Computed values

rhombohedral CrGeTe3 (space group #148) | DFT (r2SCAN) | D_calc: 5.65 g/cm3 | formation energy ΔEcp relative to the most competing phases: -53 meV atom⁻¹ | cohesion energy: 3.15 eV atom⁻¹ [measured: density = 6.091 g/cm³ (trigonal, 293 K, calculated from X-ray cell)]
tetragonal Cd2GeTe4 (space group #82) | DFT (r2SCAN) | volume: 33.8 Å3/atom
tetragonal Al4Cu3Co (space group #123) | DFT (r2SCAN) (remark: the magnetic order is undecided) | max. atomic moment: 0.88 Bohr magnetons | μ0M: 0.00 T | absolute spin polarisation at the Fermi level: 0.00 % | E(lowest non-FM order) − E(FM): -7 meV per magnetic atom
tetragonal V2Ti (space group #139) | DFT (r2SCAN) | elongation of the Wulff shape: 1 | flatness of the equilibrium crystal habit: 1.03 | average surface energy γ_avg of the Wulff particle: 2.23 J/m^2 | energy of formation for a particle 5 nanometres in size: 0.251 eV atom⁻¹ | sphericity of the Wulff shape: 0.96
cubic Nb3ZrP4 (space group #221), no spin | DFT (r2SCAN) | volume: 16.8 Å3/atom
olivine-type CoCaGeO4 | r2SCAN+U | volume: 12.9 Å3/atom
(10-13) hexagonal Hg2Th surface (space group #194) | DFT (r2SCAN) | work function Φ: 3.50 eV
Ti3SnO8 (space group Immm) | DFT (r2SCAN) | D_calc: 4.98 g/cm3 | formation energy ΔEcp relative to the most competing phases: 37 meV atom⁻¹ | cohesion energy: 6.26 eV atom⁻¹